Computed values

r²SCAN gives W4Cr3 [No. 139] a calculated E_g (with SOC) of 0.00 eV.

HSE predicts that ThPdP2 [No. 119] has a calculated E_g (with SOC) of 0.00 eV.

r²SCAN gives In13Sn3 [No. 38] a calculated E_g (with SOC) of 0.00 eV.

r²SCAN gives YMg14Sb [No. 38] a calculated E_g (with SOC) of 0.00 eV.

HSE predicts that BiSnTe2 [No. 63] has a calculated E_g (with SOC) of 0.00 eV.

r²SCAN predicts that Li4PdHgSn2 [No. 115] has a calculated E_g (with SOC) of 0.00 eV.

HSE gives Bi2SeCl [No. 166] a calculated E_g (with SOC) of 0.00 eV.

r²SCAN gives La2RhPt7Ge [No. 38] a calculated E_g (with SOC) of 0.00 eV.

r²SCAN gives CrRh9Pt2 [P4/mmm] a calculated E_g (with SOC) of 0.00 eV.

r²SCAN predicts that Sr2Pd6AuSb [No. 12] has a calculated E_g (with SOC) of 0.00 eV.

HSE predicts that Hf2CuSb3 [No. 115] has a calculated E_g (with SOC) of 0.00 eV.

r²SCAN predicts that SrIr2InSn [No. 129] has a calculated E_g (with SOC) of 0.00 eV.